Calculated properties

In the lab, PbF2 (Fm-3m) shows a zone-centre LO phonon of 338 cm⁻¹ (fluorite, 298 K).
Task: estimate the GGA-PBEsol result for PbF2 in Fm-3m.
Answer: highest zone-centre mode frequency (LO/TO splitting included) 321 cm⁻¹ and longitudinal-optical (LO) phonon frequency at the Brillouin zone center 321 cm⁻¹

Q: What does RPBE give for Cs2SO4 in Pnma?
A: The highest zone-centre mode frequency (LO/TO splitting included) is 1076 cm⁻¹.

Task: estimate the vdW-DF3-opt2 result for rock-salt NbC in Fm-3m, No. 225 (remark: the same as without the splitting, since it is a metal in vdW-DF3-opt2).
Answer: highest zone-centre mode frequency (LO/TO splitting included) 532 cm⁻¹

Q: What does GGA-PBEsol give for 1T-ZrS<sub>2</sub> in P-3m1, No. 164?
A: The highest zone-centre mode frequency (LO/TO splitting included) is 342 cm⁻¹.

Q: What does PBE+D3 give for FePS<sub>3</sub> in C2/m, No. 12 (remark: D3 may have made this false)?
A: The highest zone-centre mode frequency (LO/TO splitting included) is 566 cm⁻¹.

Task: estimate the PBEsol, harmonic, on the crystal relaxed again in that result for Cs2HfF6 in P-3m1.
Answer: highest zone-centre mode frequency (LO/TO splitting included) 572 cm⁻¹

Task: estimate the PBEsol, harmonic, on the crystal relaxed again in that result for hcp Mg in P6<sub>3</sub>/mmc, No. 194 (remark: the same as without the splitting, since it has no polar mode).
Answer: highest zone-centre mode frequency (LO/TO splitting included) 252 cm⁻¹

Q: What does vdW-DF2 give for ZrSiS in P4/nmm (remark: the same as without the splitting, since it is a metal in vdW-DF2)?
A: The highest zone-centre mode frequency (LO/TO splitting included) is 319 cm⁻¹.

Q: What does r²SCAN, harmonic give for K<sub>2</sub>SO<sub>4</sub> in Pnma, No. 62?
A: The highest zone-centre mode frequency (LO/TO splitting included) is 1189 cm⁻¹.

When BeO (P63mc) is measured, the zone-centre LO phonon is 1085 cm⁻¹ (wurtzite, single crystal, A1).
Q: What does HSE give for wurtzite BeO?
A: The highest zone-centre mode frequency (LO/TO splitting included) is 1120 cm⁻¹.

Q: What does revPBE give for GdFeO3-type TiYO<sub>3</sub> (remark: the same as without the splitting, since it is a metal in revPBE)?
A: The highest zone-centre mode frequency (LO/TO splitting included) is 492 cm⁻¹.

Q: What does revPBE give for chalcopyrite SnZnP<sub>2</sub> in I-42d, No. 122?
A: The highest zone-centre mode frequency (LO/TO splitting included) is 335 cm⁻¹.

Measurements on CaS (Fm-3m) find a zone-centre LO phonon of 342 cm⁻¹.
Task: estimate the PBE+D3 result for rock-salt CaS.
Answer: highest zone-centre mode frequency (LO/TO splitting included) 350 cm⁻¹ and longitudinal-optical (LO) phonon frequency at the Brillouin zone center 350 cm⁻¹

Task: estimate the HSEsol result for kyawthuite (BiSbO<sub>4</sub>).
Answer: highest zone-centre mode frequency (LO/TO splitting included) 813 cm⁻¹

Task: estimate the r²SCAN result for Al<sub>2</sub>ZnO<sub>4</sub> spinel in Fd-3m, No. 227.
Answer: highest zone-centre mode frequency (LO/TO splitting included) 832 cm⁻¹

Measurements on LiF (Fm-3m) find a zone-centre LO phonon of 660 cm⁻¹ (NaCl structure, 298 K, IR reflectivity analysis).
Task: estimate the LDA result for LiF.
Answer: highest zone-centre mode frequency (LO/TO splitting included) 668 cm⁻¹ and longitudinal-optical (LO) phonon frequency at the Brillouin zone center 668 cm⁻¹

Q: What does PBE+U give for cubic double perovskite WMgBa<sub>2</sub>O<sub>6</sub>?
A: The highest zone-centre mode frequency (LO/TO splitting included) is 782 cm⁻¹.

When AlSb (F-43m) is measured, the zone-centre LO phonon is 340 cm⁻¹ (zincblende).
Q: What does HSEsol give for AlSb?
A: The highest zone-centre mode frequency (LO/TO splitting included) is 343 cm⁻¹ and the longitudinal-optical (LO) phonon frequency at the Brillouin zone center is 343 cm⁻¹.

Q: What does B3LYP give for ZrS<sub>3</sub> in P2<sub>1</sub>/m, No. 11 (remark: it relaxed far from the starting structure)?
A: The highest zone-centre mode frequency (LO/TO splitting included) is 536 cm⁻¹.

When KCl (Fm-3m) is measured, the zone-centre LO phonon is 203 cm⁻¹ (NaCl structure, 298 K, IR reflectivity analysis).
Q: What does RPBE give for KCl?
A: The highest zone-centre mode frequency (LO/TO splitting included) is 183 cm⁻¹ and the longitudinal-optical (LO) phonon frequency at the Brillouin zone center is 183 cm⁻¹.

Q: What does r²SCAN+D4 give for β-CrK<sub>2</sub>O<sub>4</sub>?
A: The highest zone-centre mode frequency (LO/TO splitting included) is 993 cm⁻¹.

Task: estimate the LDA result for AlTi<sub>2</sub>C MAX phase (remark: the same as without the splitting, since it is a metal in LDA).
Answer: highest zone-centre mode frequency (LO/TO splitting included) 677 cm⁻¹

Task: estimate the PBE+U result for zincochromite (Cr<sub>2</sub>ZnO<sub>4</sub>).
Answer: highest zone-centre mode frequency (LO/TO splitting included) 665 cm⁻¹

Task: estimate the r²SCAN+rVV10 result for CdI2-type ZrSe<sub>2</sub>.
Answer: highest zone-centre mode frequency (LO/TO splitting included) 264 cm⁻¹